Computed values

With PBEsol, we obtain for copper germanium telluride (space group Cmc21, no. 36) a cell volume per atom of 26.2 A^3/atom.
Calculations on the Hf-Al compound Hf2Al (space group I4/mcm, no. 140) with HSE06 yield a DOS near E_F (about ±0.2 eV) of 0.690 states/eV per atom.
With HSE06, we obtain for the (11-20) surface of Pt-Pd-Ni compound Pt2PdNi3 (space group P3m1, no. 156) (5.3 Å thick) (remark: doubtful: it includes the strain energy of another functional's geometry) a surface formation energy of 1.80 J/m^2.
Calculations on a neutral Hf vacancy in HfPtPd2 (space group Cmcm) (32-atom cell, from the pure elements) with HSE06 (remark: doubtful: it includes the strain energy of another functional's geometry) yield a defect formation energy of 5.19 eV.
Calculations on the Zr-Cr-Zn compound Zr4CrZn3 (space group P4/mmm, no. 123) with PBEsol yield a DOS near E_F (about ±0.2 eV) of 0.758 states/eV per atom, a VRH shear modulus G of 43.51 GPa, an E_VRH of 116.7 GPa, a c11 of 176.9 GPa, a c12 of 98.32 GPa and a c13 of 102.5 GPa.
Calculations on Au substituting for Ir (next to 6 Ir, 2 Ru and 5 Si) in RuIr3Si2 (space group Pmc21) (1 in 12) with HSE06 yield a DOS near E_F (about ±0.4 eV) of 0.281 states/eV per atom.
Calculations on Ca3LaSn12 (space group P4/mmm) with optB88-vdW yield a DOS near E_F (about ±0.4 eV) of 0.465 states/eV per atom.
With r2SCAN, we obtain for the (101) surface of Ti-Rh-Pd compound Ti5RhPd4 (space group P4/mmm, no. 123) (8.4 Å thick) an electron work function of 3.87 eV.